formula, space group, case, functional, remark, result
CrAl3, I4/mmm, "Mn substituting for Cr, 1 in 8", DFT-HSE06, -, average DOS within approximately ±0.4 eV of the Fermi level 0.211 states/eV per atom; degree of spin polarisation around EF -1.45 %; total spin magnetic moment of the cell 0.116 Bohr magnetons; maximum local spin moment 3.827 Bohr magnetons
InPdCa, P31m, "neutral hydrogen interstitial defect (H(i)), 27-site supercell", WC, -, average DOS within approximately ±0.4 eV of the Fermi level 0.506 states/eV per atom
Cu2AgAu4, Pbam, "neutral copper antisite on the gold site (Cu(Au)) (11-fold site), 28-site supercell", DFT-HSE06, -, average DOS within approximately ±0.4 eV of the Fermi level 0.254 states/eV per atom
Mo2CuAl9, P312, "neutral Cu-on-Mo antisite (next to 9 Al and 3 Cu), 36-atom cell", EV93, -, average DOS within approximately ±0.4 eV of the Fermi level 0.344 states/eV per atom
Ga2ZnCoSc4, R-3m, "neutral zinc antisite on the cobalt site (Zn(Co)), 32-site supercell", vdW-DF-cx, -, average DOS within approximately ±0.4 eV of the Fermi level 0.593 states/eV per atom; degree of spin polarisation around EF 5.31 %; total spin magnetic moment of the cell 1.481 Bohr magnetons; maximum local spin moment 0.873 Bohr magnetons
Ta3W13, Amm2, -, DFT-HSE06, -, average DOS within approximately ±0.4 eV of the Fermi level 0.302 states/eV per atom
Cu3YO4, Pm-3n, -, DFT (LDA), -, average DOS within approximately ±0.4 eV of the Fermi level 0.386 states/eV per atom
Al5Co2, P6_3/mmc, "ruthenium dopant on an aluminum site (Ru(Al)) (next to 6 Al and 6 Co), on 1 of 20 sublattice sites", DFT-r2SCAN, -, average DOS within approximately ±0.4 eV of the Fermi level 0.457 states/eV per atom
Y2Ni4Ge3Si, P-4m2, "Pt substituting for Ni (site 2 of 3), 1 in 16", DFT-HSE06, -, average DOS within approximately ±0.4 eV of the Fermi level 0.385 states/eV per atom
AlAg4Mg3, R-3m, "neutral silver vacancy (V(Ag)) (14-fold site), 32-site supercell", r²SCAN+D3(BJ)-ATM, -, average DOS within approximately ±0.4 eV of the Fermi level 0.270 states/eV per atom
Y2TeSe, P4mm, "iodine dopant on a tellurium site (I(Te)), on 1 of 8 sublattice sites", HISS, -, average DOS within approximately ±0.4 eV of the Fermi level 0.388 states/eV per atom
Al5Cu2AgCo2, Cm, "neutral copper self-interstitial (Cu(i)), 30-site supercell", DFT-PBEsol, "doubtful: the average over energy may be far from the value at the Fermi level itself, and can even change the other way", average DOS within approximately ±0.4 eV of the Fermi level 0.394 states/eV per atom
Cu3NiSr2Si2, P3m1, "neutral silicon antisite on the copper site (Si(Cu)) (site 2 of 3), 32-site supercell", HSE12, -, average DOS within approximately ±0.4 eV of the Fermi level 0.249 states/eV per atom
CrPd3Au2, P2/m, "Pt substituting for Pd (next to 6 Au, 2 Cr and 4 Pd), 1 in 12", vdW-DF2, -, average DOS within approximately ±0.4 eV of the Fermi level 0.838 states/eV per atom; total spin magnetic moment of the cell 0.000 Bohr magnetons; maximum local spin moment 3.133 Bohr magnetons
Ir3MoTa2, Pmc2_1, -, vdW-DF2, -, average DOS within approximately ±0.4 eV of the Fermi level 0.620 states/eV per atom
Ti2TaNbC4, I4/mmm, -, DFT-PBEsol, -, average DOS within approximately ±0.4 eV of the Fermi level 0.297 states/eV per atom
Ni8Pt3Nb, P3m1, "neutral nickel vacancy (V(Ni)) (site 1 of 4), 36-site supercell", BEEF-vdW, -, average DOS within approximately ±0.4 eV of the Fermi level 1.305 states/eV per atom; degree of spin polarisation around EF -31.81 %; total spin magnetic moment of the cell 9.193 Bohr magnetons; maximum local spin moment 0.580 Bohr magnetons
Pt3RuLa2As4, P-4m2, "neutral arsenic vacancy (V(As)) (site 2 of 3), 30-site supercell", rev-vdW-DF2, -, average DOS within approximately ±0.4 eV of the Fermi level 0.606 states/eV per atom
Zr3N2S, P63/mmc, -, DFT-HSE06, -, average DOS within approximately ±0.4 eV of the Fermi level 0.217 states/eV per atom
InZn3Pd4La2, P-4m2, "neutral palladium vacancy (V(Pd)) (site 2 of 3), 30-site supercell", vdW-DF, -, average DOS within approximately ±0.4 eV of the Fermi level 0.608 states/eV per atom
Ni9HfSi2, P4/mmm, "neutral silicon vacancy (V(Si)), 48-site supercell", DFT-r2SCAN, -, average DOS within approximately ±0.4 eV of the Fermi level 0.710 states/eV per atom
Ag2CaLi2As2, R-3m, "neutral silver vacancy (V(Ag)), 28-site supercell", MS-B86bl, -, average DOS within approximately ±0.4 eV of the Fermi level 0.127 states/eV per atom
Zn3Pd2Sc3, P-62m, "neutral zinc self-interstitial (Zn(i)), 24-site supercell", BEEF-vdW, -, average DOS within approximately ±0.4 eV of the Fermi level 0.644 states/eV per atom
SnCu6O8, Fm-3m, -, DFT-HSE06, -, average DOS within approximately ±0.4 eV of the Fermi level 0.303 states/eV per atom
bcc Fe, -, "substitutional palladium atom (Pd(Fe)), doped with 3.12% palladium", DFT-PBEsol, -, average DOS within approximately ±0.4 eV of the Fermi level 0.963 states/eV per atom; degree of spin polarisation around EF 24.41 %; total spin magnetic moment of the cell 68.16 Bohr magnetons; maximum local spin moment 2.299 Bohr magnetons
NbSi, P213, -, r²SCAN+SOC, -, average DOS within approximately ±0.4 eV of the Fermi level 0.452 states/eV per atom
delta-Ni2Al3, -, "palladium dopant on an aluminum site (Pd(Al)) (6-fold site), on 1 of 18 sublattice sites", mBEEF, -, average DOS within approximately ±0.4 eV of the Fermi level 0.365 states/eV per atom
MoW8, I4/mmm, "neutral tungsten vacancy (V(W)) (next to 2 Mo and 6 W), 27-site supercell", DFT-PBEsol, -, average DOS within approximately ±0.4 eV of the Fermi level 0.550 states/eV per atom
Pd2NiZn, Fm-3m, "neutral Ni-on-Pd antisite, 32-atom cell", DFT-PBEsol, "doubtful: the average over energy may be far from the value at the Fermi level itself, and can even change the other way", average DOS within approximately ±0.4 eV of the Fermi level 1.285 states/eV per atom; degree of spin polarisation around EF -43.77 %
FeSi, Pm-3m, "arsenic dopant on an iron site (As(Fe)), on 1 of 16 sublattice sites", DFT-PBEsol, -, average DOS within approximately ±0.4 eV of the Fermi level 0.614 states/eV per atom
ScHfN, P3m1, "neutral Sc vacancy, 27-atom cell", DFT-PBEsol, -, average DOS within approximately ±0.4 eV of the Fermi level 0.724 states/eV per atom
BiY6Se5, C2/m, "tellurium dopant on a selenium site (Te(Se)) (site 2 of 3), on 1 of 15 sublattice sites", r²SCAN+D3(BJ), -, average DOS within approximately ±0.4 eV of the Fermi level 0.432 states/eV per atom